With RPBE at r2SCAN's lattice, we obtain for Si on C's site next to interstitial C in C (Fd-3m) (charge -2, Cs symmetry) a d_min(C–C) at the defect of 1.328 Å. With PBEsol at r2SCAN's lattice, we obtain for a silicon monovacancy neighboring a carbon-on-silicon antisite defect (V_Si–C_Si) in 4H-CSi (P6_3mc, hexagonal) (4H, q = -1, Cs symmetry) (remark: the ground state's spin is unsure) a d_min(C–C) at the defect of 1.565 Å. Calculations on a C atom (bonded to 2 C and S) of intact adsorbed PhSH on hydroxylated monoclinic HfO2(-111), with 2.3 terminal OH and 2.3 bridging OH per nm² (coverage 0.76 per nm²) with r2SCAN+rVV10 yield a r(C-C) of 1.39 Å, a carbon–sulfur bond length of 1.77 Å and a height relative to the topmost heavy atom of the surface before adsorption of 1.6 Å. Calculations on C on Al's site next to C on O's site in alpha-Al2O3 (R-3c) (charge -3, C1 symmetry) with DFT-r2SCAN yield a carbon–carbon bond distance in the defect centre of 1.248 Å and a net μ_spin of 0 μ_B.